Computed values

La2Lu2Co2Sn5 (Cm) / SCAN+rVV10 (remark: doubtful: it includes the strain energy of another functional's geometry) / E_mix (ref. Lu4Co2Sn5 and La4Co2Sn5, both C2/m) 30.03 meV atom⁻¹
LaLu3Co2Sn5 (Cm) / BLYP (remark: doubtful: it includes the strain energy of another functional's geometry) / E_mix (ref. Lu4Co2Sn5 and La4Co2Sn5, both C2/m) -3.991 meV atom⁻¹